Computed values

Calculations on the 180° domain wall on the (31-40) plane in wurtzite InN (IDB* domain wall, kink-to-kink distance 3½ cells, elementary step carried by the kinks already present) with r2SCAN+rVV10 (remark: this method missed its lab check; one structure has almost no gap) yield an expansion across the wall of 7 pm.
With r2SCAN+rVV10, we obtain for the 180° domain wall on (11-20) in wurtzite ZnO (the armchair inversion boundary, at +3% biaxial strain across the polar axis) (remark: this method missed its lab check) an expansion across the wall of 6 pm.
Calculations on the 180° domain wall on the (11-20) plane in wurtzite GaN (armchair inversion domain wall, biaxial strain of +4% normal to the polar axis) with r2SCAN+rVV10 (remark: this method missed its lab check) yield an expansion across the wall of 6 pm.
Calculations on the 180° domain wall on (31-40) in wurtzite AlN (an IDB* with a kink every 3½ cells, whose step moves those kinks, at -2% biaxial strain across the polar axis) with r2SCAN+rVV10 (remark: this method missed its lab check) yield an expansion across the wall of 3 pm.
Calculations on the 180° domain wall on the (10-10) plane in wurtzite MgTe (m-plane IDB*, -3% basal-plane biaxial strain) with r2SCAN+rVV10 (remark: this method missed its lab check) yield an expansion across the wall of 7 pm.
With r2SCAN+rVV10, we obtain for the 180° domain wall on the (10-10) plane in wurtzite MgS (m-plane IDB*, -3% basal-plane biaxial strain) (remark: this method missed its lab check) an expansion across the wall of 7 pm.
With r2SCAN+rVV10, we obtain for the 180° domain wall on the (10-10) plane in wurtzite SiC (IDB* in the zigzag configuration) (remark: this method missed its lab check) an expansion across the wall of 3 pm.
Calculations on the 180° domain wall on the (31-40) plane in wurtzite LiI (IDB* inversion domain boundary, kinks every 3½ unit cells, wall step by motion of these kinks, biaxial strain of +3% normal to the c axis) with r2SCAN+rVV10 (remark: this method missed its lab check) yield an expansion across the wall of 6 pm.
With r2SCAN+rVV10, we obtain for the 180° domain wall on the (10-10) plane in wurtzite AgI (IDB* in the zigzag configuration) (remark: this method missed its lab check) an expansion across the wall of -51 pm.
Calculations on the 180° domain wall on the (31-40) plane in wurtzite AlP (IDB* domain wall, kink-to-kink distance 3½ cells, elementary step carried by the kinks already present) with r2SCAN+rVV10 (remark: this method missed its lab check) yield an expansion across the wall of 7 pm.
With r2SCAN+rVV10, we obtain for the 180° domain wall on the (31-40) plane in wurtzite BeO (IDB* inversion domain boundary, kinks every 3½ unit cells, wall step by motion of these kinks, biaxial strain of +2% normal to the c axis) (remark: this method missed its lab check) an expansion across the wall of 3 pm.
Calculations on the 180° domain wall on the (11-20) plane in wurtzite ZnSe (armchair inversion domain wall, biaxial strain of +3% normal to the polar axis) with r2SCAN+rVV10 (remark: this method missed its lab check) yield an expansion across the wall of 10 pm.